orthorhombic Sb<sub>2</sub>Se<sub>3</sub> (space group Pnma, orthorhombic), N<sub>i</sub> defect | r²SCAN+rVV10 | Bader charge of the N atom (defect charge +3) -1.05 e | Bader charge of the N atom (defect charge -1) -1.32 e | Bader charge of the N atom (defect charge -3) -1.56 e